First-principles data

CoNi4Si10 (space group C2/m) by PBEsol -> distance from nickel to the closest atom in its first coordination shell 2.313 Å, d_max from Ni to its first coordination shell 2.351 Å
FePtNi2 (space group P2/m) by PBEsol -> distance from nickel to the closest atom in its first coordination shell 2.426 Å, d_max from Ni to its first coordination shell 2.648 Å